- WSnTe4 [P3m1, trigonal], at p = 4.5 GPa: LDA (remark: doubtful: the result may have an error that comes from the set-up or the analysis) DOS within ~0.2 eV of EF 0.581 states/eV per atom
- AuIn2Bi2 [I4mm]: PBE DOS within ~0.2 eV of EF 0.527 states/eV per atom
- Ni2In3 [P-3m1, trigonal], biaxially strained by +2% in the (0001) plane, cell otherwise fixed: LDA DOS within ~0.2 eV of EF 0.355 states/eV per atom, mean biaxial stress (tension positive) 4.974 GPa
- Zr3TiN4 [P4/mmm, tetragonal], under biaxial strain of -0.75% in the (001) plane: LDA DOS within ~0.2 eV of EF 0.377 states/eV per atom, E(ε) − E(0) 2.590 meV/atom, mean biaxial stress (tension positive) -5.370 GPa
- Mn2GaAlPb2 [P4mm, tetragonal]: SCAN DOS within ~0.2 eV of EF 0.439 states/eV per atom, spin polarization around the Fermi energy -34.59 %, maximum site-projected spin moment 3.736 μB
- α-ZrSi [Pnma]: PBEsol DOS within ~0.2 eV of EF 0.257 states/eV per atom, shear modulus (VRH average) 99.66 GPa, aggregate Young's modulus Y (VRH) 245.4 GPa, Voigt-Reuss-Hill Poisson ratio ν_VRH 0.231, polycrystalline P-wave velocity 7.056 km/s, shear sound speed (polycrystalline) 4.173 km/s
- Sn2Ge5Si [R3m, rhombohedral]: LDA DOS within ~0.2 eV of EF 0.029 states/eV per atom
- cubic Laves phase ZrZn2, at p = 7.5 GPa: PBE DOS within ~0.2 eV of EF 1.222 states/eV per atom
- ScIrSi3 [I4mm, tetragonal], uniaxial [110] strain of +4.5%: PBE DOS within ~0.2 eV of EF 0.324 states/eV per atom, E(ε) − E(0) 9.165 meV/atom, longitudinal stress in uniaxial tension (+) or compression (−) 4.039 GPa
- InGaPBi [P3m1, trigonal]: RPBE (remark: doubtful) DOS within ~0.2 eV of EF 0.278 states/eV per atom
- TaNbMo2 [P2/m, monoclinic], uniaxial [100] strain of +2.4%: PBE DOS within ~0.2 eV of EF 0.637 states/eV per atom, avg. Fermi velocity vF 6.241 10⁵ m/s
- PbLaAl2O6 [R32, rhombohedral]: AM05 DOS within ~0.2 eV of EF 0.245 states/eV per atom
- Zr2TiPtSi4 [Pm, monoclinic], under biaxial strain of +1% in the (001) plane: PBE DOS within ~0.2 eV of EF 0.493 states/eV per atom, E(ε) − E(0) 1.185 meV/atom, mean biaxial stress (tension positive) 0.293 GPa
- WMo [Pmmm, orthorhombic], under biaxial strain of -3% in the (100) plane: PW91 DOS within ~0.2 eV of EF 0.572 states/eV per atom
- B2 AuMg: PBE DOS within ~0.2 eV of EF 0.280 states/eV per atom, avg. Fermi velocity vF 12.98 10⁵ m/s
- Au3Zn3SnGe [Pm]: PBE DOS within ~0.2 eV of EF 0.309 states/eV per atom
- TaMoAs2Cl2 [P-6m2, hexagonal], with the lattice vectors of TaMoP2Cl2: LDA DOS within ~0.2 eV of EF 0.583 states/eV per atom
- SnMoSe4 [P3m1], at 4 GPa: r2SCAN+rVV10 (remark: doubtful) DOS within ~0.2 eV of EF 0.203 states/eV per atom
- IrCoAl2 [P4/mmm, tetragonal]: PBE DOS within ~0.2 eV of EF 0.288 states/eV per atom, avg. Fermi velocity vF 4.366 10⁵ m/s, spin polarization around the Fermi energy 25.17 %, maximum site-projected spin moment 0.330 μB
- HfZr2VN4 [Pmm2, orthorhombic]: rSCAN DOS within ~0.2 eV of EF 0.339 states/eV per atom, spin polarization around the Fermi energy 15.97 %, maximum site-projected spin moment 1.984 μB
- SrMnSi [P4/nmm], on the lattice of CaMnSi: r2SCAN DOS within ~0.2 eV of EF 0.820 states/eV per atom, spin polarization around the Fermi energy -50.58 %, maximum site-projected spin moment 2.419 μB
- Fe3PtNi3 [R3m, rhombohedral], under biaxial strain of -1.2% in the (0001) plane: PBE DOS within ~0.2 eV of EF 0.921 states/eV per atom, spin polarization around the Fermi energy -62.75 %, maximum site-projected spin moment 2.737 μB, mean biaxial stress (tension positive) -4.865 GPa
- B20 NiSi, under biaxial strain of +0.8% in the (001) plane: LDA DOS within ~0.2 eV of EF 0.315 states/eV per atom, E(ε) − E(0) 0.653 meV/atom, mean biaxial stress (tension positive) 1.003 GPa
- Pt2Si [P6_3/mmc, hexagonal], at p = 20 GPa: AM05 DOS within ~0.2 eV of EF 0.442 states/eV per atom